formula	space group	system	method	remark	result
a single Zr adatom on bare CoSi2(111), ending in a Si-Co-Si trilayer	-	-	RPBE	the same calculation in r2SCAN+rVV10 missed its lab check on barriers	hopping diffusion barrier in the easiest direction 1.559 eV
ordered Mg0.5Zn0.5O	Pmc21, orthorhombic	potassium-for-zinc substitution, ordered alloy	hybrid DFT (HSE06)	a further charge may be stable; not checked against measurements	highest stable charge 1 e; lowest stable charge -1 e
CH3CH(CH3)N_ads → CH3C(CH3)N_ads + H_ads on aluminum-terminated NiAl(100)	-	-	rev-vdW-DF2	this method missed its lab check	activation barrier from the adsorbed reactant 0.17 eV
Ge(110), with one H on each top Ge atom	-	etch step Br2(g) → Br (on a further Ge and a further Ge) + Br (on a further H), with the surface's Ge-Ge and Ge-H parted, which frees HBr (the first reaction of Br2 near the Ge-Ge back bond of (*Ge)(*GeH)2GeH), 1.36 nm² cell	RPBE//r2SCAN+rVV10	not checked against measurements	adsorption energy before reaction (negative if bound) -0.06 eV; reaction energy (from the separated reactants to the product) 0.08 eV
a single Zr adatom at a B step (with a triangular microfacet) of Au(111)	-	-	transition-state theory on PBEsol	the same calculation in r2SCAN+rVV10 missed its lab check on barriers; the prefactor is assumed, and may be tenfold off; only a scale, as the barrier is under 3 kT	rate per path of hopping on the terrace (250 °C) 9.5e+11 s⁻¹; rate per path of hopping on the terrace (400 °C) 2.1e+12 s⁻¹
GeTe	R3m	polar rhombohedral structure, in hydrostatic tension	DFT (r2SCAN)	-	volume change (at 5% mean linear strain) 14.9 %; volume change (at 6% mean linear strain) 17.5 %
diamond cubic elemental silicon	Fd-3m, cubic	gold–silicon complex (Au_{Si}–Si_{i}), net magnetization 1 μB (q = 0), 0 μB (q = -1), metastable geometry for q = 0	DFT (r2SCAN)	it has rearranged away from the named sites; one charge is never the lowest (negative U); such values missed their lab check	relaxation energy (charge -1, from the geometry of charge 0) 0.38 eV
NH/TiN(111) (1 ML, bulk-continuation N sites)	-	surface N atom (bonded to H and 3 Ti, and to Ti of the adsorbate; level with the adsorbate-free surface's top heavy atom; one of 2 alike) beside the adsorbed product of the step N-Ti(NEtMe)3* + NH3 → N-Ti(NH2)(NEtMe)2* + HNEtMe (earlier: Ti(NEtMe)4 binds at N-H and loses NEtMe as HNEtMe), areal coverage of 1.08 per square nanometer	r2SCAN on r2SCAN+rVV10 geometries	an idealized termination; the product may have lower forms	Bader charge of N (ground state) -1.54 e; Bader charge of N (with the core hole, counting its charge) -1.39 e; range of the initial-state N 1s shifts over the like atoms (highest less lowest) 0.14 eV
freestanding (100)-oriented tetragonal Hf0.5Zr0.5O2 (P42/nmc) thin film with a thickness of 8 cation layers	-	indexed with a = 3.6 Å, b = 3.6 Å, c = 5.2 Å, alternating Hf/Zr layers, coverage of 3 HF per 37 Å² surface cell on each side	one-shot HSE06 on r2SCAN+rVV10 orbitals and geometries	not checked against measurements	energy of the crystal that it was cut from relative to the bulk monoclinic (P21/c) phase 125.5 meV per cation
sublimation Li4(C4F9O)4(s) → Li4(C4F9O)4(g) (C4F9O has SMILES [O-]C(C(F)(F)F)(C(F)(F)F)C(F)(F)F)	-	P21/c molecular crystal with 4 formula units in the primitive unit cell	r2SCAN-D4//rev-vdW-DF2	the same calculation in rev-vdW-DF2 missed its lab check on differences between like compounds; the molecule's bonding changes as it leaves the crystal	static sublimation energy (no vibrations) 103.0 kJ/mol; sublimation enthalpy at 298 K (estimated as the static energy minus 2RT) 98.0 kJ/mol; D4 dispersion part of the static sublimation energy 72.2 kJ/mol
amorphous In-Ga-Zn oxide (In:Ga:Zn = 3:1:1)	-	O atom (bonded to 1 In and 2 Ga; 3.92 Å from the defect) at an O vacancy (charge +2; the missing O was bonded to 2 In and 1 Ga; nearest metals Ga at 2.1 Å, In at 2.2 Å, In at 2.3 Å, In at 3.2 Å and Zn at 3.3 Å)	DFT (r2SCAN)	not checked against measurements; a learned potential made the glass; includes a lasting rearrangement of the glass; without the cell's charged background, about 0.2 eV higher per unit of positive charge; with the core hole its sign may differ	initial-state O 1s binding-energy shift (relative to its element's mean in the defect-free film) 0.32 eV; initial-state O 1s binding-energy shift (relative to the same atom without the defect) 0.30 eV
gaseous MnCp(C2Me2)(CO)	-	name: (2-butyne)(carbonyl)(cyclopentadienyl)manganese	ωB97X-D3(BJ)	a ground state's spin is unsure	Hirshfeld charge on the Mn atom 0.13 e; Hirshfeld charge on the cyclopentadienyl ligand -0.02 e; Hirshfeld charge on the 2-butyne ligand -0.01 e; Hirshfeld charge on the carbonyl ligand -0.10 e; Hirshfeld spin population on the Mn atom 2.09; Hirshfeld spin population on the cyclopentadienyl ligand 0.07
gaseous VH(OEt)3	-	name: triethoxohydridovanadium	ωB97M-V without VV10//ωB97X-D3(BJ)	-	dipole moment 1.32 D
hexagonal gallium mononitride	-	boron–calcium complex (B_{Ga}–Ca_{Ga}), charge state 0, total spin 1/2, point group approx. Cs	r2SCAN on HSE06 geometries	-	net spin on all the B atoms 0.00 electrons; net spin on all the Ca atoms 0.00 electrons; net spin on all the Ga atoms -0.02 electrons; net spin on all the N atoms 1.02 electrons
elementary step *HCN → *CH + *N on tetragonal-phase MoSi2(110) with mixed Mo/Si termination	-	-	harmonic transition-state theory on optB88-vdW//rev-vdW-DF2	the same calculation in rev-vdW-DF2 missed its lab check on barriers	log10 of the forward rate constant in s⁻¹ (200 °C) 0.0; log10 of the forward rate constant in s⁻¹ (300 °C) 2.4; log10 of the forward rate constant in s⁻¹ (400 °C) 4.1; log10 of the backward rate constant in s⁻¹ (300 °C, per site at unit coverages) -9.3; log10 of the reaction probability per collision from the gas (300 °C) 0.0
oxygen-deficient ferroelectric o-phase Hf0.5Zr0.5O2 (Pca2_1), uncompensated, O-site vacancy fraction 3.12%	-	epitaxial constraint: polar phase (111), biaxial strain 0%, orientation of lowest energy for this phase, 1 SQS, Hf16Zr16O62	DFT (PBEsol)	not checked against measurements	shortest edge of the pseudocubic cell 5.034 Å; middle edge of the pseudocubic cell 5.039 Å; longest edge of the pseudocubic cell 5.239 Å
(0001) face of β-Si3N4 bearing 6.0 NH2 and 6.0 NH per 100 Å²	-	reaction N-H* + P(NMe2)3 → N-P(NMe2)2* + HNMe2 (first ligand exchange), 1.50 nm² supercell	HSE06-D3(BJ)//r2SCAN+rVV10	not checked against measurements	adsorption energy before reaction (negative if bound) -0.70 eV; reaction energy (from the separated reactants to the separated products) -0.58 eV; reaction energy (from the separated reactants to the adsorbed products, before desorption) -1.01 eV; desorption energy of the gaseous product 0.42 eV
gaseous TeF5	-	name: tellurium pentafluoride	binary-encounter-Bethe (BEB) theory on G0W0 levels//ωB97X-D3(BJ)	not checked against measurements	electron-impact ionization rate coefficient (Maxwellian electrons, kT = 2 eV) 2.3e-17 m³/s; electron-impact ionization rate coefficient (Maxwellian electrons, kT = 3 eV) 3.9e-16 m³/s; electron-impact ionization rate coefficient (Maxwellian electrons, kT = 5 eV) 4.6e-15 m³/s; electron-impact ionization rate coefficient (Maxwellian electrons, kT = 10 eV) 3.8e-14 m³/s
rhombohedral lanthanum aluminium oxide	R-3c, rhombohedral	chromium-for-aluminum substitution, N↑ − N↓ equivalent to 1 μB at q = +2 and 2 μB at q = +1	hybrid DFT (HSE06)	such energies were too low in their lab check	vertical emission energy if radiative (electron capture at charge +2) 4.14 eV; vertical photoionization energy (hole release from charge +2) 1.32 eV
gaseous Te(tBu)2	-	name: bis(tert-butyl)tellurium	binary-encounter-Bethe (BEB) theory on G0W0 levels//ωB97X-D3(BJ)	not checked against measurements	electron-impact ionization rate coefficient (Maxwellian electrons, kT = 2 eV) 1.7e-15 m³/s; electron-impact ionization rate coefficient (Maxwellian electrons, kT = 3 eV) 9.7e-15 m³/s; electron-impact ionization rate coefficient (Maxwellian electrons, kT = 5 eV) 5.1e-14 m³/s; electron-impact ionization rate coefficient (Maxwellian electrons, kT = 10 eV) 2.3e-13 m³/s
outward diffusion of H at the Al-terminated Al3Ti(110) surface	-	the most weakly bound atom of an adsorbed layer of 10.0 H atoms/nm² (7 per cell), with the others left on the surface, from its most stable site up to 2.15 Å deep to that on the surface, no tunneling	r2SCAN+rVV10 + harmonic transition-state theory on rescaled rev-vdW-DF2 geometries and vibrations	not checked against measurements	log10 of the rate constant in s⁻¹ (200 °C) 11.6; log10 of the rate constant in s⁻¹ (300 °C) 11.8; log10 of the rate constant in s⁻¹ (400 °C) 12.0
bare cubic TaN(100), distorted	-	surface Ta atom (bonded to 5 N, and to Cl of the adsorbate; 0.6 Å below the adsorbate-free surface's top heavy atom; one of 5 alike) beside intact adsorbed Si2Cl6, coverage 0.65 per nm²	r2SCAN ΔSCF on r2SCAN+rVV10 geometries	its lab check passed, but had no case like this; the thin slab distorts; the surface is metastable, as it has a lower form; partly dissociated, with a bond stretched by over 18%; the slab is probably too thin, so it may be 0.4 eV off; its calibration, in a metal, may not carry over	core-level Ta 4f7/2 binding energy (from the Fermi level, calibrated to one measured line) 23.99 eV
titanium carbosilicide	P63/mmc, hexagonal	sodium in an interstitial position	optB86b-vdW on r2SCAN geometries	not checked against measurements; it pushes an atom of Si off its site	solution energy (against bulk Na) 3.93 eV
NbSi2	P6222	P on Si's site near Si on Nb's site	DFT (r2SCAN)	another form has nearly the same energy	distance from the P defect atom to the nearest Si site of the perfect lattice 0.12 Å